DFT results

SiH3N(CH3)2* → N(CH3)2* + SiH3* on silicon-terminated tetragonal MoSi2(112) with 16.9 preadsorbed Si atoms/nm² (supercell area of 1.24 nm²) was studied in optB88-vdW//rev-vdW-DF2 (remark: the same calculation in rev-vdW-DF2 missed its lab check on clean surfaces' barriers; the surface itself rearranges; the layer has a lower arrangement that the search missed; the layer rearranges into a lower form than its reference), where its activation energy from the adsorbed reactant equals 0.48 eV.
Within r2SCAN+rVV10//rev-vdW-DF2, the reaction Ru(C6H6)(chd)* → Ru(cyclo[CH2CHCHCHCHCH])(C6H6)* + H* on Ru(0001) precovered with 7.5 CO per nm² (1.59 nm² cell, chd: 1,3-cyclohexadiene) (remark: the same calculation in rev-vdW-DF2 missed its lab check on clean surfaces' barriers) is found to have an activation energy from the adsorbed reactant of 1.16 eV and a transition-state energy relative to that on the clean surface, both referenced to the gas phase of -0.35 eV.
Within optB88-vdW//rev-vdW-DF2, the reaction Al(hfac)(CH3)* → Al(hfac)* + CH3* on Al/Cu-terminated η2-CuAl(001) (axes b < c < a) (hfac: hexafluoroacetylacetonate) (remark: the same calculation in rev-vdW-DF2 missed its lab check) is found to have an activation energy from the adsorbed reactant of 1.28 eV.
CH3CH(CH3)NCHCH(ads) → CH3CH(CH2)NCHCH(ads) + H(ads) on NiSi(010) (Ni/Si termination, b < a < c) was studied in RPBE//rev-vdW-DF2, where its activation energy from the adsorbed reactant equals 1.23 eV.
Within optB88-vdW//rev-vdW-DF2, scission of surface-bound Ni(CH3)Cl into surface-bound NiCl and CH3 on Ni(111) (remark: the same calculation in rev-vdW-DF2 missed its lab check) is found to have an activation energy from the adsorbed reactant of 0.45 eV.
H loss from adsorbed SiH3CH3 to give SiH2CH3* and H* on the Co/Si termination of CoSi(100) after preadsorption of 3.4 CO/nm² (supercell area of 1.17 nm²) was studied in RPBE//rev-vdW-DF2, where its activation energy from the adsorbed reactant equals 0.27 eV, its E_a of the reverse step, with the products adsorbed apart as the reference equals 0.37 eV and its transition-state energy relative to the gas-phase reactant equals -0.34 eV.
Within r2SCAN+rVV10//rev-vdW-DF2, the reaction NiCp(NO)* → Ni(cyclo[CCHCHCHCH])(NO)* + H* on Al-terminated NiAl(100) (remark: the same calculation in rev-vdW-DF2 missed its lab check; an adsorbate's ring lies on the surface, and has nearly left its metal; it probably has a faster way to split) is found to have an activation energy from the adsorbed reactant of 1.46 eV.
the fragmentation of adsorbed Al(CH2CHCH2)(C2H5)2 into Al(CH2CHCH2)(C2H5) and C2H5 adspecies on Al-terminated Ni2Al3(10-11) was studied in RPBE//rev-vdW-DF2 (remark: the barrier may be too low, as DFT didn't follow the whole path), where its activation energy from the adsorbed reactant equals 0.33 eV and its transition-state energy relative to the gas-phase reactant equals -0.66 eV.
cleavage of Al(CH3)Cl* into Al(CH3)* + Cl* on a D0₂₃ ZrAl3(110) slab terminated by Al was studied in r2SCAN+rVV10//rev-vdW-DF2 (remark: the same calculation in rev-vdW-DF2 missed its lab check), where its activation energy from the adsorbed reactant equals 0.16 eV.
the reaction Hf(cyclo[CCHCHCHCH])CpCl2* → HfCpCl2* + cyclo[CCHCHCHCH]* on Hf/N-terminated HfN(100) was studied in RPBE//rev-vdW-DF2 (remark: the saddle is mainly another motion than the bond's breaking), where its activation energy from the adsorbed reactant equals 0.92 eV.
the reaction SiH3CH3* → SiH2CH3* + H* on Ni-terminated δ-Ni2Si(100) (axes b < a < c) precovered with 13.4 Si per nm² (1.05 nm² cell) was studied in r2SCAN+rVV10//rev-vdW-DF2 (remark: the same calculation in rev-vdW-DF2 missed its lab check on clean surfaces' barriers; the surface itself rearranges), where its activation energy from the adsorbed reactant equals 0.37 eV, its E_a of the reverse step, with the products adsorbed apart as the reference equals 2.21 eV and its transition-state energy relative to the gas-phase reactant equals -0.01 eV.
Within optB88-vdW//rev-vdW-DF2, the reaction SiH3CH3* → CH3* + SiH3* on Si-terminated NbSi2(10-12) precovered with 6.5 Br per nm² (1.53 nm² cell) (remark: the same calculation in rev-vdW-DF2 missed its lab check on clean surfaces' barriers; the surface itself rearranges; an adsorbed state may be short-lived; the layer rearranges into a higher form than its reference, and a lower one may exist) is found to have an activation energy from the adsorbed reactant of 1.91 eV.
the reaction RhCl(CO)2* → Rh(CO)2* + Cl* on Al/Rh-terminated RhAl(110) precovered with 5.9 Cl per nm² (supercell area of 1.01 nm²) was studied in RPBE//rev-vdW-DF2 (remark: an adsorbed state may be short-lived; the saddle has no imaginary mode on a rigid slab), where its activation energy from the adsorbed reactant equals 0.00 eV.
the reaction Ir(MeCp)(cod)* → Ir(cyclo[C(CH2)CHCHCHCH])(cod)* + H* on Ir(211) precovered with 7.7 O per nm² (1.82 nm² cell, cod: 1,5-cyclooctadiene) was studied in RPBE//rev-vdW-DF2 (remark: an adsorbed state may be short-lived), where its activation energy from the adsorbed reactant equals 3.03 eV.
decomposition of adsorbed CH3CH to adsorbed CH3 and adsorbed CH on Al/Ru-terminated RuAl(110) was studied in rev-vdW-DF2 (remark: this method missed its lab check), where its activation energy from the adsorbed reactant equals 0.99 eV.
the dissociation of adsorbed cyclo[CH(SiI2)CHCHCHCH] into adsorbed Cp and SiI2 on the Si-terminated HfSi(210) surface (lattice parameters b < c < a) was studied in optB88-vdW//rev-vdW-DF2 (remark: the same calculation in rev-vdW-DF2 missed its lab check), where its activation energy from the adsorbed reactant equals 0.42 eV.